Computed values

Within HSE06+D3(BJ), S₈SnVW₂ (Imm2, orthorhombic) is found to have a calculated bandgap energy of 0.00 eV.